Simulation summary

r2SCAN+D3(BJ)-ATM gives GaZr3C (Cmcm) a ΔH_f of -0.8 eV/atom.

HSE06+D3 predicts that PoHgSe2 (C2/m) has an average interlayer spacing of 3.818 Å.